the second transition state in the aqueous cleavage of the Si-O bond of SiF3-OAs(OH)2 (a cluster model of arsenic-doped oxide) by HF, 3 further explicit waters, etchant at 1 mol/L, associative path; at this point: Si-O forms by B3LYP-D4/C-PCM => Si-O distance (bond to the leaving group) 1.706 Å, magnitude of the imaginary frequency 82 cm-1, Si-O distance (forming bond) 2.789 Å, angle between the forming bond and the bond to the leaving group 75 degrees
RuSn2 (I4/mcm), DFT-r2SCAN optimised crystal structure by r²SCAN+SOC => ballistic conductance per area (across the (001) plane) 0.587 ×10¹⁵ S/m², ballistic conductance per area (across the (100) plane) 0.724 ×10¹⁵ S/m², ballistic conductance per area (across the (110) plane) 0.677 ×10¹⁵ S/m², ballistic conductance per area (across the (101) plane) 0.657 ×10¹⁵ S/m², ballistic conductance per area (across the (111) plane) 0.655 ×10¹⁵ S/m²